With r2SCAN+D3(BJ), we obtain for the (010) surface plane of Si4Y3Zn2 in C2/m, No. 12 (8.1 Å film) an E_surf of 1.55 J/m².
With HSE06 hybrid DFT, we obtain for Ge2Se6Te in C2/m, No. 12 an average DOS within approximately ±0.4 eV of the Fermi level of 0.098 states/eV per atom.
With HSE06 hybrid DFT, we obtain for the (110) surface plane of N2Si in Pa-3, No. 205 (6.3 Å film) a CBM depth below vacuum of 4.54 eV.
Calculations on the (010) surface plane of O2Ta in P21/c, No. 14 (4.8 Å film) with HSE06 hybrid DFT yield a VBM depth below vacuum of 5.11 eV.
With r2SCAN+rVV10, we obtain for the point defect Pb(P) (3-fold site) in MgP2 in Cmce, No. 64 (1 in 48) a net spin magnetization integrated over the cell of 1 Bohr magnetons and a largest atomic spin magnetic moment of 0.151 Bohr magnetons.
Calculations on the (100) surface plane of Br4CaK2 in C2/m, No. 12 (6.1 Å film) with DFT-LDA yield a VBM depth below vacuum of 6.16 eV.
With AM05, we obtain for Mo5NbW4 in P4/mmm, No. 123 an average DOS within approximately ±0.2 eV of the Fermi level of 0.577 states/eV per atom.
Calculations on the (010) surface plane of AsFe5 in Cmmm, No. 65 (17.8 Å film) with r2SCAN meta-GGA (remark: doubtful) yield a vacuum work function of 4.71 eV.
Calculations on FeGaMn2N in P4/mmm, No. 123 with DFT (PBEsol) yield a lattice parameter a of 3.710 Å and a unit-cell parameter c of 3.714 Å.
With DFT-LDA, we obtain for Sc2BiSbTe6 in Pm (remark: doubtful) an average electron effective mass of 0.87 m₀.
Calculations on the (11-20) surface plane of CuH6IrK2 in P-3m1, No. 164 (11.3 Å film) with HSE06 hybrid DFT yield a theoretical direct gap E_g,dir of 2.858 eV.
Calculations on Ge3Pd4Pt2 in Amm2, No. 38 with r2SCAN meta-GGA yield a bulk elastic modulus of 180 GPa.
Calculations on the (100) surface plane of GaSeZr in P4/nmm, No. 129 (3.7 Å film) with HISS yield a theoretical bandgap of 0.00 eV.
With HSE06 hybrid DFT, we obtain for the point defect Br(F) in BaCF2O3Zn in P63/m, No. 176 (1 in 12) a theoretical largest E_g near the Fermi energy of 6.521 eV and a theoretical energy gap between occupied and unoccupied states of 6.521 eV.
Calculations on MoRh5V4 in P4/mmm, No. 123 with DFT (PBEsol) yield a bulk elastic modulus of 266 GPa.
Calculations on Al3Fe4 in I4/mmm, No. 139 with DFT-LDA yield a theoretical bandgap of 0.00 eV.
Calculations on Ba2LaO3RuS3 in Fmm2, No. 42 with HISS yield a largest atomic spin magnetic moment of 1.843 Bohr magnetons.
Calculations on Mn substituting for Co in RhCoZnSn in F-43m (25% Mn) with SCAN+rVV10 (remark: doubtful) yield a net spin magnetization integrated over the cell of 8.301 Bohr magnetons.
With HSE06 hybrid DFT, we obtain for the (001) surface plane of Sb2Zn in P21/c, No. 14 (4.3 Å film) a CBM depth below vacuum of 4.39 eV.
Calculations on the (11-20) surface plane of ordered Sn0.5Ge1.5C in P3m1, No. 156 (5.4 Å film) with r2SCAN+D3(BJ)+SOC yield a vacuum work function of 4.64 eV.
Calculations on AlIn2Se3 in P1, No. 1 with rev-vdW-DF2 yield an E_form of -0.58 eV/atom.
With DFT-LDA, we obtain for a free-standing 2D crystal of BiSb3Se4Te2 in Cm, No. 8 (1 layer) a CBM depth below vacuum of 4.95 eV.
Calculations on the (11-20) surface plane of HfLaO6Sb in P312, No. 149 (5.4 Å film) with DFT (PBEsol) yield an E_surf of 1.17 J/m².
With rev-vdW-DF2, we obtain for Cu2Rh in P-3m1, No. 164 an average DOS within approximately ±0.4 eV of the Fermi level of 0.770 states/eV per atom.
With r2SCAN meta-GGA, we obtain for Cl6Pb2Pd in P21/c, No. 14 a volume of 26.1 A^3/atom.
With DFT (PBEsol), we obtain for the point defect Ni(Au) in AlAu2Ca in P63/mmc, No. 194 (6.25% Ni) an average DOS within approximately ±0.4 eV of the Fermi level of 0.424 states/eV per atom.
Calculations on the point defect Sn(In) in As3Ga2In in P1, No. 1 (1 in 6) with MS-B86bl (remark: doubtful: it includes the strain energy of another functional's geometry) yield a ΔE_sub of 0.60 eV.
Calculations on Ag substituting for Ni in BaNi2Al9 in P6/mmm (1 in 4) with HSE06 hybrid DFT yield an average DOS within approximately ±0.4 eV of the Fermi level of 0.313 states/eV per atom.
Calculations on the point defect Hf(Y) (6-fold site) in InN2Y3 in P63/mmc, No. 194 (1 in 18) with HSE06 hybrid DFT (remark: doubtful) yield an average DOS within approximately ±0.4 eV of the Fermi level of 0.287 states/eV per atom.
With optB88-vdW, we obtain for the (010) surface plane of IrLa2Pd in Amm2, No. 38 (5.9 Å film) (remark: doubtful: it includes the strain energy of another functional's geometry) an E_surf of 1.50 J/m².
With MS2, we obtain for the (11-20) surface plane of CdS in R3m, No. 160 (8.2 Å film) (remark: doubtful: it includes the strain energy of another functional's geometry) an E_surf of 0.39 J/m².
With r2SCAN meta-GGA, we obtain for the point defect Sn(P) (site 3 of 3) in ordered Ga0.6Al0.4P in C2, No. 5 (1 in 15) a theoretical largest E_g near the Fermi energy of 1.454 eV and a theoretical energy gap between occupied and unoccupied states of 0.000 eV.